Calculated properties

rigid-ion Morse (force field) predicts that BaGeO₃ in R3̄, no. 148 (+1% biaxial strain parallel to (112̄0), zero out-of-plane strain) has an energy relative to the unstrained structure of 2.462 meV/atom and an average in-plane stress (tensile positive) of 2.770 GPa.
MACE-MPA-0 (machine-learned potential) gives Hg₄Se₃S in Amm2, no. 38 (ε_[010] = -4.5%, uniaxial) an energy relative to the unstrained structure of 5.581 meV/atom and a uniaxial stress σ (positive in tension) of -1.250 GPa.
rVV10 predicts that BN in Fmm2, no. 42 (+1.5% [100]/[010] shear strain) has an energy relative to the unstrained structure of 0.066 meV/atom and a σ_shear of 0.153 GPa.
r²SCAN gives MgZn₂S₂Te in Imm2, no. 44 (ε_[100] = -2.4%, uniaxial) an energy relative to the unstrained structure of 3.432 meV/atom and a uniaxial stress σ (positive in tension) of -1.935 GPa.
GFN1-xTB (tight binding) gives Al₅As₄Sb in I4̄, no. 82 (ε_[001] = +1.6%, uniaxial) an energy relative to the unstrained structure of 0.839 meV/atom and a uniaxial stress σ (positive in tension) of 0.763 GPa.
bond-order (force field) gives cubic CdSe in F4̄3m, no. 216 (+2% biaxial strain parallel to (110), zero out-of-plane strain) an energy relative to the unstrained structure of 8.037 meV/atom and an average in-plane stress (tensile positive) of 2.237 GPa.
SCAN+rVV10 gives BaAl₂O₄ in Ama2, no. 40 (biaxial ε_∥ = +2%, (001) plane) an energy relative to the unstrained structure of 6.762 meV/atom and an average in-plane stress (tensile positive) of 3.812 GPa.
PET-OMat-S+D3(BJ) (machine-learned potential) gives Hf2SnSSe5 in Cm (+3% uniaxial strain along [010]) an energy relative to the unstrained structure of 6.154 meV/atom and a uniaxial stress σ (positive in tension) of 2.678 GPa.
r²SCAN gives Ag5Sn in C2 (-2% biaxial strain in the (100) plane) (remark: doubtful) an energy relative to the unstrained structure of 4.974 meV/atom.
GGA-PBEsol gives SnGe in Imm2, no. 44 (+1.12% [010]/[100] shear strain) an energy relative to the unstrained structure of 0.266 meV/atom and a σ_shear of 0.266 GPa.
PET-MAD-S 1.6 (machine-learned potential) predicts that tetragonal SiS₂ in I4̄2d, no. 122 (ε_[001] = -3%, uniaxial) has an energy relative to the unstrained structure of 1.617 meV/atom and a uniaxial stress σ (positive in tension) of -0.747 GPa.
PET-OMat-S (machine-learned potential) predicts that ThSi2-type YSi2 in I41/amd (+3% uniaxial strain along [100]) has an energy relative to the unstrained structure of 1.968 meV/atom and a uniaxial stress σ (positive in tension) of 1.195 GPa.
PET-OMat-S (machine-learned potential) gives MgZnS₂ in Pna2₁, no. 33 (biaxial ε_∥ = +0.5%, (001) plane) an energy relative to the unstrained structure of 0.365 meV/atom and an average in-plane stress (tensile positive) of 0.538 GPa.
r²SCAN+SOC gives MgCd₇SSe₇ in P3m1, no. 156 (biaxial ε_∥ = -1%, (0001) plane) an energy relative to the unstrained structure of 1.485 meV/atom and an average in-plane stress (tensile positive) of -0.853 GPa.
PET-OMat-S (machine-learned potential) gives ScCa₂BiO₆ in R3, no. 146 (+1.12% [0001]/[112̄0] shear strain) an energy relative to the unstrained structure of 0.347 meV/atom and a σ_shear of 0.724 GPa.
SG4 gives AlP in P4₂/mnm, no. 136 (+3% biaxial strain parallel to (100), zero out-of-plane strain) an energy relative to the unstrained structure of 21.52 meV/atom and an average in-plane stress (tensile positive) of 5.205 GPa.
GGA-PBEsol gives MgGeN₂ in P3m1, no. 156 (ε_[0001] = -1%, uniaxial) an energy relative to the unstrained structure of 1.007 meV/atom and a uniaxial stress σ (positive in tension) of -2.497 GPa.
r²SCAN+rVV10 predicts that InGa₂AlSb₄ in P4̄2m, no. 111 (biaxial ε_∥ = -1%, (001) plane) has an energy relative to the unstrained structure of 1.535 meV/atom and an average in-plane stress (tensile positive) of -0.829 GPa.
GGA-PBEsol gives CdZnSeTe in Pmm2, no. 25 (+3% biaxial strain parallel to (001), zero out-of-plane strain) an energy relative to the unstrained structure of 15.00 meV/atom and an average in-plane stress (tensile positive) of 2.894 GPa.
GGA-PBEsol predicts that AlNbO4 in I-4m2 (-1% biaxial strain in the (001) plane) has an energy relative to the unstrained structure of 2.568 meV/atom and an average in-plane stress (tensile positive) of -3.384 GPa.
HSE06+D3 predicts that orthorhombic Sb₂Se₃ (-3% biaxial strain parallel to (010), zero out-of-plane strain) (remark: doubtful) has an energy relative to the unstrained structure of 8.388 meV/atom.
r²SCAN+D3(BJ) predicts that HfS3 in P21/m (+3% uniaxial strain along [100], other dimensions held) has an energy relative to the unstrained structure of 6.018 meV/atom and a uniaxial stress σ (positive in tension) of 2.961 GPa.
GGA-PBEsol gives Ba3CaTe4 in Cmmm (+1% biaxial strain in the (001) plane) an energy relative to the unstrained structure of 1.497 meV/atom and an average in-plane stress (tensile positive) of 0.604 GPa.
GGA-PBEsol gives β-HgS in F-43m (+1.2% shear strain between [110] and [001]) an energy relative to the unstrained structure of 0.271 meV/atom and a σ_shear of 0.289 GPa.
MACE-MPA-0 (machine-learned potential) gives Ag2VPO6 in C2/m (-2% biaxial strain in the (010) plane) an energy relative to the unstrained structure of 3.086 meV/atom and an average in-plane stress (tensile positive) of -1.931 GPa.
r²SCAN predicts that Cd3STe2 in Imm2 (-3% biaxial strain in the (001) plane) has an energy relative to the unstrained structure of 7.992 meV/atom and an average in-plane stress (tensile positive) of -1.385 GPa.
rigid-ion Morse (force field) gives MgAl2O4 spinel in Fd-3m (+2.4% uniaxial strain along [111], other dimensions held) an energy relative to the unstrained structure of 6.131 meV/atom and a uniaxial stress σ (positive in tension) of 8.606 GPa.
GGA-PBEsol gives YSH in P6₃/mmc, no. 194 (biaxial ε_∥ = -1%, (112̄0) plane) an energy relative to the unstrained structure of 2.039 meV/atom and an average in-plane stress (tensile positive) of -2.279 GPa.
GGA-PBEsol gives chalcopyrite CdSnAs2 in I-42d (-0.5% biaxial strain in the (100) plane) an energy relative to the unstrained structure of 0.296 meV/atom and an average in-plane stress (tensile positive) of -0.340 GPa.
PET-OMAD-S (machine-learned potential) gives InGa₂NAs₂ in Imm2, no. 44 (+2.25% [100]/[001] shear strain) an energy relative to the unstrained structure of 1.399 meV/atom and a σ_shear of 1.041 GPa.
r²SCAN predicts that SnS in Pnma (+2.4% uniaxial strain along [001], other dimensions held) (remark: doubtful: it relaxed to a cell whose proportions differ from the given one's by over 8%) has an energy relative to the unstrained structure of 1.155 meV/atom and a uniaxial stress σ (positive in tension) of 0.647 GPa.
SevenNet-0 (machine-learned potential) predicts that CoNiCuAl₃ in P3m1, no. 156 (biaxial ε_∥ = +0.8%, (112̄0) plane) has an energy relative to the unstrained structure of 0.907 meV/atom and an average in-plane stress (tensile positive) of 1.470 GPa.